First-principles data

Compound  Symmetry  System  Method  Result
Cr8Co  I4/mmm  +4.5% biaxial strain in the (001) plane  MEAM (force field)  E(ε) − E(0) 42.52 meV atom⁻¹; half-trace of the in-plane stress tensor (compression negative) 11.46 GPa
In2MgSiSe6  R-3  same cell size and shape as MgLa2SiSe6  GGA-PBEsol  D(E) averaged from about 0.2 eV below to about 0.2 eV above EF 0.165 states/eV per atom
Pd3MnHf4  P4/mmm  -  r²SCAN  D(E) averaged from about 0.2 eV below to about 0.2 eV above EF 0.721 states/eV per atom; isotropic shear modulus μ (Hill approximation) 42.65 GPa; E_VRH 117.7 GPa; elastic modulus C11 209.3 GPa; elastic modulus C12 129.4 GPa; elastic modulus C13 145.2 GPa
Sc2ZrO  P63/mmc  -  r²SCAN  cell length a 3.194 Å; c 15.83 Å; ρ_calc 4.681 g cm⁻³; mean nearest-neighbour (NN) spacing 2.491 Å